Computed values

| formula | space group | system | method | remark | result |
|---|---|---|---|---|---|
| clean Cu(110) | - | reaction Hf(NMe2)4 → Hf(NMe2)3* + NMe2* (Hf(NMe2)4 = tetrakis(dimethylamido)hafnium) at a full inhibitor layer of butanethiol (bound by BuSH → C4H9S* + ½ H2; 5.6 per nm²), lateral cell area 1.08 nm², under 10 Pa of gas | transition-state theory on optB88-vdW//r²SCAN+rVV10 | not checked against measurements; a surface atom is drawn up, over an unknown barrier; from a constrained structure, not a true saddle; the final products' energy is unknown; the inhibitors move aside, over an unknown barrier; with estimated vibrations | log10(r_net / s⁻¹) per site at 150 °C, competing reactions neglected -47.0; log10(r_net / s⁻¹) per site at 250 °C, competing reactions neglected -39.1; log10(r_net / s⁻¹) per site at 350 °C, competing reactions neglected -33.6 |
| amorphous InGaZnO4 | - | Zn atom (bonded to 4 O at 1.91 to 2.18 Å), defect-free, quenched sample 5 | HSE06 on r²SCAN geometries | such values missed their lab check; a learned potential made the glass | ⁶⁷Zn NQCC (C_Q) 42.9 MHz |
| cyclo[CH2CH2CH2CH2CH2]* → cyclo[CH2CH2CH2CH2CH]* + H* on Al/Sc-terminated Al3Sc(111) | - | - | rev-vdW-DF2 | - | carbon-hydrogen distance in the activated complex (bond being broken) 1.79 Å; ν‡ (magnitude of the imaginary frequency, fixed slab) 664 1/cm; transition-state net Bader charge of the adsorbate -0.86 e; ZPE correction to Ea,fwd -0.24 eV |
| amorphous indium zinc oxide with an atomic In:Zn ratio of 1:1 | - | O atom (bonded to 1 In and 3 Zn; 3.66 Å from the defect) at an O vacancy (charge 0; the missing O was bonded to 1 In and 3 Zn; nearest metals Zn at 1.4 Å, Zn at 1.8 Å, Zn at 1.9 Å, In at 2.3 Å and Zn at 3.0 Å) | r²SCAN | such values missed their lab check; a learned potential made the glass; the sign means little, as η is near 1 | ¹⁷O C_Q 3.05 MHz; asymmetry parameter of the nuclear quadrupole interaction 0.90 |
| ZrO2 (polar orthorhombic, Pca2_1) co-doped with Al on 3.12% and Y on 3.12% of cation sites, with charge-compensating vacancies on 1.56% of the O sublattice | - | zero stress, one Zr30AlYO63 special quasirandom structure (SQS) | HSE06 | not checked against measurements | theoretical bandgap energy (counting any defect levels) 5.27 eV |
| α-cristobalite SiO2(101) terminated by 4.9 non-geminal single silanol groups per nm² | - | reaction Hf-O-H* + ZrCl4 → Hf-O-ZrCl3* + HCl (next cycle's ligand exchange; following O-H* + HfCl4 → O-HfCl3* + HCl and then O-HfCl3* + H2O → O-HfCl2(OH)* + HCl and then O-HfCl2(OH)* + H2O → O-HfCl(OH)2* + HCl and then O-HfCl(OH)2* + H2O → O-Hf(OH)3* + HCl; the grafted Hf is bonded to one O and one OH of the surface), slab model with a 1.63 nm² lateral cell | HSE06-D3(BJ)//r²SCAN+rVV10 | r2SCAN+rVV10 missed its lab check on barriers; a lower path may exist | apparent barrier referenced to separated reactants -0.79 eV; reverse barrier height with respect to the products in their adsorbed state 0.03 eV |
| decomposition of adsorbed BHOH to adsorbed BH and adsorbed OH on the W(110) surface | - | - | harmonic transition-state theory on optB88-vdW//rev-vdW-DF2 | the same calculation in rev-vdW-DF2 missed its lab check on barriers | log10 of the forward rate coefficient in s⁻¹ at 200 °C 3.2; log10 of the forward rate coefficient in s⁻¹ at 300 °C 4.8; log10 of the forward rate coefficient in s⁻¹ at 400 °C 6.0; lg(k_rev/s⁻¹) at 300 °C, site-normalised, unit coverages 3.8 |
| clean MgO(100) slab | - | Si atom (in H9NSi3; bonded to 3 H and N) of reacted trisilylamine (rearranged), at a coverage of 0.71/nm² | r²SCAN ΔSCF on r²SCAN+rVV10 geometries | its lab check passed, but had no case like this; other products may be lower | Si 2p3/2 binding energy (referenced to the vacuum level of the adsorbate-free surface, calibrated to one measured line) 105.09 eV |
| monoclinic AuAl intermetallic | No. 11 | Al_i center, Al-Al dumbbell on Al's site, oriented about ⟨010⟩, cell with β = 92° | PBEsol + dilute-defect thermodynamics | not checked against measurements | effective formation energy at 300 °C in the stoichiometric crystal 2.08 eV; apparent activation energy of defect formation at 300 °C for a 0.2 at.% Al excess 1.60 eV; apparent activation energy of defect formation at 300 °C for a 0.2 at.% Au excess 2.57 eV |
| zinc-blende gallium(III) arsenide | No. 216 | (V_As–C_As) defect complex, energetically preferred configuration in each charge state | r²SCAN | - | charge-state +2 relaxation volume, Fermi level pinned to the valence band edge -5.3 Å³; Ω_rel for q = +2 with EF at the conduction-band minimum 30.1 Å³; lower bound over defect orientations of the formation energy change per unit tensile biaxial strain in the (001) plane, charge +2, Fermi level at VBM -4 meV/%; (dE_f/dε_∥)_max over orientations, (001) biaxial strain, tension positive, q = +2, EF = E_VBM 44 meV/%; rate of change of the formation energy with uniaxial-stress tensile strain along [110], q = +2, Fermi energy at the valence band edge, lowest value over orientations -22 meV/%; max. dE_f/dε over orientations (uniaxial stress ∥ [110], tensile ε > 0, q = +2, EF = E_VBM) 24 meV/% |
| gaseous CHCl2Br | - | name: bromodichloromethane | ωB97M-V//ωB97X-D3(BJ) | - | energy change of the cation on relaxation from the neutral geometry -0.32 eV |
| OH-terminated amorphous HfO2 (6.7 OH nm⁻²) | - | reaction O-H* + Hf(MeCp)2Me(OMe) → O-Hf(MeCp)2(OMe)* + CH4 (Hf(MeCp)2Me(OMe) = methoxo(methyl)bis(methylcyclopentadienyl)hafnium) at a full inhibitor layer of butylphosphonic acid (bound by BuPO3H2 + OH* → PC4H10O3* + H2O; 3.3 per nm²), lateral cell area 1.19 nm², under 10 Pa of gas | transition-state theory on r²SCAN+rVV10 | not checked against measurements; a spectator ligand has slipped on or left its metal; an unconfirmed saddle; one patch of a glass that a learned potential made; with estimated vibrations | log10 of the forward prefactor in s⁻¹ at 250 °C, with the adsorbed state as the initial state 10.1; log10 of the first-order rate constant for reaction of the adsorbed species, in s⁻¹, at 250 °C -14.0 |
| β-silicon nitride | No. 176 | (V_N–Mg_Si) defect complex, charge -2, spin 1/2, on the N site with 3 Si at a mean 1.73 Å, about Cs symmetry, nucleus: N with 3 Si at 1.72 to 1.78 Å, 1.78 Å from the atom with the most spin | r²SCAN on HSE06 geometries | in a test radical the isotropic part was over 25% off the all-electron value | ¹⁴N Fermi contact hyperfine constant 7.25 MHz; nitrogen-14 anisotropic hyperfine parameter (A∥ − a)/2 0.55 MHz |
| the gas-phase dissociative electron attachment e⁻ + GeCl3(O2CH) → GeCl3⁻ + O2CH | - | - | ωB97M-V//ωB97X-D3(BJ) | not checked against measurements | thermochemical onset at 0 K -0.04 eV |
| gas-phase dissociative electron attachment e⁻ + BF3(OMe2) → BF2(OMe2) + F⁻ | - | - | PBE0-D3(BJ)//ωB97X-D3(BJ) | not checked against measurements | thermochemical onset at 0 K 3.97 eV |
| clean RuAl(110) slab | - | Zr atom (bonded to 3 N and 5 C) of intact adsorbed ZrCp(NMe2)3, at a coverage of 1.00/nm² | PBEsol ΔSCF on r²SCAN+rVV10 geometries | its lab check passed, but had no case like this; its calibration, in a metal, may not carry over; less sure for a transition metal in a compound | Zr 3d5/2 BE (vs. EF, one-point calibration to experiment) 180.15 eV |
| O⁺ + Te + 2e⁻ channel in the electron ionization of gas-phase TeO | - | - | CCSD(T)//ωB97X-D3(BJ) | not checked against measurements | thermochemical onset at 0 K 17.18 eV |
| dimer-reconstructed Si(100)-(2×1) surface with each dimer atom capped by one H | - | etch step (*Si)SiCl3 + HCl(g) → *SiH + SiCl4(g) (HCl breaking the last Si-Si back bond; once the site has reacted with 2 HCl), periodic surface cell, 1.18 nm² in area | HSE06-D3(BJ)//r²SCAN+rVV10 | r2SCAN+rVV10 missed its lab check on barriers; a lower path may exist; includes a rearrangement after desorption; other bonds change too | overall activation barrier including product desorption (maximum energy increase from any state to a subsequent one) 2.32 eV |
| aqueous cleavage of the Si-O bond of SiH(SiH3)2-OH (a cluster model of silicon) by HF with H3O⁺ | - | 3 extra explicit H2O, [preassociated etchant] = 1 M, associative mechanism | PBE0-D3(BJ)/SMD//B3LYP-D4 | this method missed its lab check | Gibbs energy of activation at 25 °C taken as the largest increase from the reactants or any preceding minimum 46.6 kJ/mol; log10 k (Eyring, per bond, k in s⁻¹, 25 °C, 1 M preassociated etchant) 4.6 |
| cubic CuBe intermetallic | No. 221 | slip on (100) with slip vector [001] | r²SCAN | - | modulus of the Burgers vector for this slip 2.673 Å |
| polar orthorhombic (Pca21) Hf0.5Zr0.5O2 with Sr on 6.25% of the cation sites and compensating vacancies on 3.12% of the O sites | - | (111) film, 0% biaxial strain, Hf15Zr15Sr2O62 SQS cell, single domain, axis 1 = long axis, axis 3 ∥ P (fluorite reference) | PBEsol | not checked against measurements | C44 80 GPa; C55 72 GPa; C66 99 GPa |
| Cu2O(100) with 5.6 bridging OH per 100 Å² (model for the native oxide on copper) | - | tetrakis(dimethylamido)hafnium adsorbed on a full inhibitor layer of 3-hexyne (bound by hexyne + H* → C6H11*; 2.8 per nm²), 1.43 nm² of surface per supercell | r²SCAN+rVV10 | - | shortest H(molecule)–H(inhibitor) distance 2.23 Å; vertical position of the precursor's Hf atom relative to the topmost non-hydrogen atom of the unperturbed layer, positive above 2.6 Å; net Bader charge of the adsorbed molecule 0.01 e |
| antipolar orthorhombic Pbca HfO2 with an aluminum cation fraction of 6.25% and a compensating oxygen-vacancy concentration of 1.56% of O sites | - | Hf30Al2O63 SQS supercell, one configuration, matched to the polar phase's (001) plane at 0% biaxial strain, own lowest-energy orientation | PBEsol | not checked against measurements | relative energy (polar Pca2_1 film = 0) 0.6 meV per formula unit |
| clean Ru(0001) | - | reaction C5H14NSi* + H2 → SiMe3(NMe2) + H* at a full inhibitor layer of (dimethylamino)trimethylsilane (bound by SiMe3(NMe2) → SiC5H14N* + ½ H2; 1.9 per nm²), 1.57 nm² of surface per supercell | optB88-vdW//r²SCAN+rVV10 | r2SCAN+rVV10 missed its lab check on layers' densities and losses; a barrierless path may exist | transition-state energy referenced to the reactants at infinite separation 0.06 eV; largest barrier from a minimum on the path itself 0.90 eV |
| the reaction cyclo[CH2CH2CH2CHCH]* → cyclo[CH2CH2CHCHCH]* + H* on Mo(111) | - | - | RPBE//rev-vdW-DF2 | - | Ea from the adsorbed reactant 0.39 eV; transition-state energy referenced to the vapor-phase reactant -0.08 eV |
| the gas-phase dissociative electron attachment e⁻ + HfCl(NH2) → HfCl⁻ + NH2 | - | - | CCSD(T)//ωB97X-D3(BJ) | not checked against measurements; the spin-orbit correction may lower a closed shell slightly too much | thermochemical onset at 0 K 4.19 eV |
| splitting of AlH(CH3)2* into AlH(CH3)* + CH3* on the mixed aluminum/nickel-terminated NiAl(110) surface | - | - | r²SCAN+rVV10//rev-vdW-DF2 | this method puts whole depositions too far uphill | reaction energy E_rxn, non-interacting separate adsorbates 0.11 eV |
| cubic BAs | F-43m | Ge on B's site, charge +1, no free-carrier scattering, 1e20 defects/cm³ | HSE06 (partly with r²SCAN force constants) + T-matrix and Boltzmann transport | the same calculation in r2SCAN missed its lab check on dopants that give free carriers; from a small supercell, whose images affect the defect strongly | lattice thermal conductivity κL at 200 K 268 W m⁻¹ K⁻¹; lattice thermal conductivity κL at 400 K 171 W m⁻¹ K⁻¹; lattice thermal conductivity κL at 600 K 133 W m⁻¹ K⁻¹ |
| Cu self-diffusion along the coincidence interface of Cu(111) with O-terminated α-quartz SiO2(0001) | - | matched at 4:1 surface cells, rotated by 0°, SiO2 strained by 2.8% and 2.8% | PBEsol | the same calculation in r2SCAN missed its lab check; an idealized interface | Cu vacancy migration energy along [-101] 1.10 eV; Cu vacancy migration energy along [1-21] 1.10 eV |
| initially bare Al(110), after adsorbing 6.7 O per nm² | - | reaction O(g) → O(surface), 0.90 nm² cell | RPBE//r²SCAN+rVV10 | r2SCAN+rVV10 missed its lab check; a rebuilt layer, which a real surface needn't reach | integral reaction energy at this coverage, averaged from zero coverage -6.98 eV |
| cubic Nb3Al2C (niobium aluminum carbide) | No. 213 | relaxed using the r2SCAN functional | r²SCAN + Boltzmann transport with a constant mean free path | this method missed its lab check | ordinary Hall coefficient R0 in the weak-field limit at 295 K (negative for electron-like carriers) -13.0 ×10⁻¹⁰ m³/C |
| amorphous indium zinc oxide with an atomic In:Zn ratio of 1:3 | - | O atom (neighbours Zn at 1.89 Å (which has 4 O), Zn at 1.94 Å (4 O), Zn at 1.98 Å (4 O), Zn at 2.08 Å (4 O)), defect-free quenched configuration #2 | LAK ΔSCF on r²SCAN geometries | not checked against measurements; a learned potential made the glass | O 1s core-level binding energy shift relative to the O average in the defect-free film 0.54 eV |